{"compound": "monoclinic WSnNaCs₄O₃F₉ (011)", "space_group": "Pm", "method": "r2SCAN", "specific surface energy [J m⁻²]": 0.22}
{"compound": "rhombohedral MoPb₁₂NaS₁₄ (011̄2)", "space_group": "R3̄", "method": "r²SCAN+rVV10", "specific surface energy [J m⁻²]": 0.48}
{"compound": "monoclinic TaAgCa₂O₆ (101̄)", "space_group": "P2₁/m", "method": "r2SCAN", "specific surface energy [J m⁻²]": 1.06}
{"compound": "tetragonal Zr₂Ba₃O₆ (105)", "space_group": "I4/mmm", "method": "r2SCAN", "specific surface energy [J m⁻²]": 0.85}